Calculated properties

1. Ga2NP (Cm, #8), substitutional Si on the Ga site (Si_Ga) (site 1 of 6), substituted fraction x = 1/12: PET-MAD-S 1.6 (machine-learned potential) ΔE_sub 0.24 eV
2. MgCd3SSe3(010) (Cm, #8), 6.4 Å thick layer: DFT (PBEsol) ionization potential 5.95 eV
3. Ti6TaIn5 (Cmmm, #65): hybrid DFT (HSE06) bulk modulus K 113 GPa
4. MgAl2TiO6 (R3, #146): hybrid DFT (HSE06) a 4.909 angstrom, unit-cell parameter c 13.25 angstrom